Simulation summary

Within DFT (r2SCAN), neutral V_Ge in PdNiGeSi [P2_1/m] (32-atom cell, from the pure elements) (remark: doubtful: it includes the strain energy of another functional's geometry) is found to have a formation energy of 1.21 eV.